DFT results

(021) orthorhombic VBaN₂ surface (#64), Ba termination above N / r2SCAN meta-GGA / outward relaxation of surface Ba atoms relative to the slab center: -0.08 Å